According to PET-OMAD-S (machine-learned potential), In3BN2P2 (P-4m2) (-1.5% (001) biaxial strain) has a lowest zone-centre optic mode frequency (negative when imaginary) of 71.25 cm-1.
According to BEEF-vdW, CuO (copper(II) oxide) (P4_2/mmc) (constrained to the AgO lattice) has a lowest zone-centre optic mode frequency (negative when imaginary) of 88.93 cm-1.
At the r²SCAN level, FeCuN (P4/nmm) (12 GPa) shows a lowest zone-centre optic mode frequency (negative when imaginary) of 88.17 cm-1.
According to PBEsol, Ta4ZnC2S (P-6m2) has a lowest zone-centre optic mode frequency (negative when imaginary) of 64.99 cm-1, an e-ph resistivity at 300 K (I ∥ ab) of 33.86 uOhm cm, a phonon contribution to the c-axis resistivity at 300 K of 43.69 uOhm cm, a λ of 0.646 and an electron MFP at 300 K of 3.741 nm.
At the rVV10 level, Sn2STe (Pmn21) (on the lattice of Ge2STe) shows a lowest zone-centre optic mode frequency (negative when imaginary) of 33.69 cm-1.
At the HSE06 level, CsMg4Bi3 (P4/mmm) shows a lowest zone-centre optic mode frequency (negative when imaginary) of 36.71 cm-1.
At the PBEsol level, Sr4Sb2O (I4mm) (-1.2% biaxial strain in the (001) plane) shows a lowest zone-centre optic mode frequency (negative when imaginary) of 66.71 cm-1.
At the PBEsol level, Al2SnTe (I-42d) shows a lowest zone-centre optic mode frequency (negative when imaginary) of 53.24 cm-1.
According to CHGNet 0.3.0 (machine-learned potential), chi-WCo3 has a lowest zone-centre optic mode frequency (negative when imaginary) of 84.85 cm-1.
According to PBEsol, Pd2SiGe2 (Cm) has a lowest zone-centre optic mode frequency (negative when imaginary) of 48.10 cm-1.
At the HSE12 level, KNa2P (Fm-3m) shows a lowest zone-centre optic mode frequency (negative when imaginary) of 133.2 cm-1.
According to r²SCAN, ReNi5 (Cmmm) has a lowest zone-centre optic mode frequency (negative when imaginary) of 154.9 cm-1.